DFT results

r²SCAN-D4//PBE0-D3(BJ) gives the gas-phase reaction SiCl2I2 → SiCl2 + I2 (remark: the same calculation in ωB97M-V missed its lab check on main-group barriers; the saddle lies below the separated products; the program warned about an electronic state) an activation enthalpy at 298 K (one step) of 292.4 kJ/mol. ωB97M(2)//PBE0-D3(BJ) predicts that the gas-phase reaction MoO2Cl2 + HF → MoO2FCl + HCl (remark: not checked against measurements; the barrier from the reactants' complex may be much higher) has an activation enthalpy at 298 K (one step, from separated reactants) of 39.2 kJ/mol. RPBE//PBE0-D3(BJ) predicts that the gas-phase reaction Al(N(CH3)2)2(MeCp) → AlH(N(CH3)2)(MeCp) + CH3NCH2 (remark: the same calculation in ωB97M-V missed its lab check on main-group barriers) has an activation enthalpy at 298 K (one step) of 146.8 kJ/mol. RPBE//PBE0-D3(BJ) gives the gas-phase reaction Zn(C2H5)I → ZnHI + C2H4 (remark: the same calculation in ωB97M-V missed its lab check on main-group barriers) an activation enthalpy at 298 K (one step) of 203.7 kJ/mol. r²SCAN+rVV10//PBE0-D3(BJ) gives the gas-phase reaction cyclo[CH(SiH3)CHCHCHCH] → CpH + SiH2 (remark: the same calculation in ωB97M-V missed its lab check on main-group barriers; the saddle lies below the separated products) an activation enthalpy at 298 K (one step) of 263.0 kJ/mol. r²SCAN-D4//PBE0-D3(BJ) predicts that the gas-phase reaction GaEt3 + NH3 → GaEt2(NH2) + C2H6 (remark: not checked against measurements; the barrier from the reactants' complex may be much higher) has an activation enthalpy at 298 K (one step, from separated reactants) of 49.4 kJ/mol. CCSD(T)//ωB97M-V gives the gas-phase reaction Ta(O)Et3 → Ta(O)HEt2 + C2H4 (remark: not checked against measurements; the saddle lies below the separated products) an activation enthalpy at 298 K (one step) of 115.0 kJ/mol. ωB97M-V//PBE0-D3(BJ) predicts that the gas-phase reaction Mg(OiPr)2 + H2O → Mg(OH)(OiPr) + iPrOH (remark: not checked against measurements; the saddle lies below the separated products; the reactants first form a complex; the barrier from the reactants' complex may be much higher) has an activation enthalpy at 298 K (one step, from separated reactants) of -80.6 kJ/mol, a Gibbs energy of activation at 298 K and 1 bar (one step, from separated reactants) of -35 kJ/mol, a Gibbs energy of activation at 500 K and 1 bar (one step, from separated reactants) of -4 kJ/mol and a Gibbs energy of activation at 700 K and 1 bar (one step, from separated reactants) of 27 kJ/mol. ωB97M-V//ωB97X-D3(BJ) predicts that the gas-phase reaction Hf(MeCp)2(CH3)2 + SiH3NHSiH3 → Hf(N(SiH3)2)(MeCp)(CH3)2 + MeCpH (second reactant: a molecular model of an imide bridge; surface modeled: silicon nitride; MeCpH: 1-methylcyclopentadiene) (remark: not checked against measurements) has an activation enthalpy at 298 K (from separated reactants, singlet path) of 127.1 kJ/mol. ωB97M-V//PBE0-D3(BJ) predicts that the gas-phase reaction CoCp(C2H4)2 + H2 → CoH(C2H4)2 + CpH (remark: not checked against measurements; spin-contaminated; the products need a change of spin; oxidative addition wasn't searched) has an activation enthalpy at 298 K (one step, from separated reactants) of 218.5 kJ/mol, a Gibbs energy of activation at 298 K and 1 bar (one step, from separated reactants) of 248 kJ/mol, a Gibbs energy of activation at 500 K and 1 bar (one step, from separated reactants) of 269 kJ/mol and a Gibbs energy of activation at 700 K and 1 bar (one step, from separated reactants) of 290 kJ/mol. PW6B95-D3(BJ)//ωB97X-D3(BJ) gives the homogeneous gas-phase silylation step WO2Cl2 + SiH4 → WO2(SiH3)Cl + HCl (remark: not checked against measurements) an activation enthalpy at 298 K (from separated reactants, singlet path) of 163.9 kJ/mol. r²SCAN+rVV10//PBE0-D3(BJ) gives the gas-phase reaction Al(N(CH3)2)2(MeCp) → Al(cyclo[C(CH2)CHCHCHCH])(N(CH3)2) + HN(CH3)2 (remark: the same calculation in ωB97M-V missed its lab check on main-group barriers; the saddle lies below the separated products) an activation enthalpy at 298 K (one step) of 126.4 kJ/mol.